Calculated properties

DD-r²SCAN + one-dimensional multiphonon theory with HSE06 coupling predicts that Ti on Hf's site next to interstitial H in monoclinic HfO2 (P21/c) (net spin 0 μB at charge -1 and 1 μB at charge -2, in a metastable form at charge -2) (remark: one charge is never the lowest (negative U); the pair isn't bound at some charges; such values missed their lab check badly, and real capture can be far faster) has a direct multiphonon-emission cross section for conduction-band electron capture at room temperature, q = -1 of 6.5e-18 cm².
HISS + one-dimensional multiphonon theory with HSE06 coupling gives the N_O-Sn_In associate in InGaZnO₄ (IGZO) (P2/m) (ordered cation arrangement, In site coordinated by 6 O (mean bond 2.19 Å), O site coordinated by 1 Ga + 3 In (mean bond 2.15 Å), magnetization 1 μB in the +3 charge state and 2 μB in the +2 charge state, metastable geometry in the +2 charge state) (remark: it has rearranged away from the named sites; one charge is never the lowest (negative U); the pair isn't bound at some charges; one vibration describes it poorly; from an extrapolated curve; near or past the s-wave limit, so it only shows fast capture; such values missed their lab check badly, and real capture can be far faster) a direct multiphonon-emission cross section for conduction-band electron capture at room temperature, q = +3 of 1.6e-13 cm².
DD-r²SCAN + one-dimensional multiphonon theory with HSE06 coupling gives the Si_C-V_C associate in 4H-silicon carbide (P6₃mc) (both on k sites of C, spin moment 1 μB in charge state -1 and 0 μB in charge state -2) (remark: the same atoms are lower as another defect; it has rearranged away from the named sites; the carrier changes its orbital on the way; one vibration describes it poorly; from an extrapolated curve; other routes probably dominate; such values missed their lab check badly, and real capture can be far faster) a hole-capture cross section of the -2 charge state at room temperature, direct multiphonon process of 6.7e-22 cm².
r²SCAN + one-dimensional multiphonon theory with HSE06 coupling predicts that the point defect Sb_Hf in ordered Hf₀.₅Zr₀.₅O₂ (Pc) (total spin moment of 0 μB in the +1 charge state and 1 μB in the 0 charge state) (remark: one charge is never the lowest (negative U); from an extrapolated curve; other routes probably dominate; such values missed their lab check badly, and real capture can be far faster) has a direct multiphonon-emission cross section for conduction-band electron capture at room temperature, q = +1 of 1.2e-14 cm².
HSE06 + one-dimensional multiphonon theory gives interstitial C in monoclinic ZrO2 (P21/c) (net spin 1 μB at charge +3 and 0 μB at charge +2, in a metastable form at charge +3) (remark: one charge is never the lowest (negative U); the host also self-traps holes; the repulsion is overstated; such values missed their lab check badly, and real capture can be far faster) a hole-capture cross section of the +2 charge state at room temperature, direct multiphonon process of 3.7e-19 cm², a hole-capture cross section of the +2 charge state at 150 K, direct multiphonon process of 1.7e-20 cm², a hole-capture cross section of the +2 charge state at 450 K, direct multiphonon process of 1.5e-18 cm², a nonradiative hole capture coefficient at room temperature, direct multiphonon emission, for a centre initially in charge state +2 of 2.4e-12 cm³/s and an apparent activation energy Eσ for hole capture at charge +2, from the cross-section near 300 K of 0.10 eV.
DD-r²SCAN + one-dimensional multiphonon theory with HSE06 coupling predicts that the B_Ga-Li_Ga associate in hexagonal gallium nitride (total spin moment of 1 μB in the -1 charge state and 0 μB in the -2 charge state) (remark: from an extrapolated curve; other routes probably dominate; such values missed their lab check badly, and real capture can be far faster) has a hole-capture cross section of the -2 charge state at room temperature, direct multiphonon process of 6.7e-16 cm².
r²SCAN + one-dimensional multiphonon theory with HSE06 coupling gives the point defect Re_Al in wurtzite aluminum nitride (net magnetization 4 μB (q = 0), 5 μB (q = -1), metastable geometry for q = 0) (remark: such values missed their lab check badly, and real capture can be far faster) a direct multiphonon-emission cross section for conduction-band electron capture at room temperature, q = 0 of 2.6e-15 cm².
HSE06 + one-dimensional multiphonon theory gives the point defect C_O in A-lanthanum oxide (net magnetization 1 μB (q = +1), 2 μB (q = 0), metastable geometry for q = +1) (remark: one charge is never the lowest (negative U); a lower electronic state was found; the host also self-traps holes; depends on where the coupling is taken; such values missed their lab check badly, and real capture can be far faster) a hole-capture cross section of the 0 charge state at room temperature, direct multiphonon process of 1.3e-18 cm², a hole-capture cross section of the 0 charge state at 150 K, direct multiphonon process of 2.7e-19 cm², a hole-capture cross section of the 0 charge state at 450 K, direct multiphonon process of 5.6e-18 cm², a nonradiative hole capture coefficient at room temperature, direct multiphonon emission, for a centre initially in charge state 0 of 9.9e-12 cm³/s and an apparent activation energy Eσ for hole capture at charge 0, from the cross-section near 300 K of 0.09 eV.
HISS + one-dimensional multiphonon theory with HSE06 coupling gives the F_O-V_In associate in cubic indium oxide (on In bonded to 6 O at 2.19 Å on average, magnetization 1 μB per cell at charge +1 and 0 μB per cell at charge 0) (remark: one charge is never the lowest (negative U); other routes probably dominate; such values missed their lab check badly, and real capture can be far faster) a direct multiphonon-emission cross section for conduction-band electron capture at room temperature, q = +1 of 2.4e-17 cm².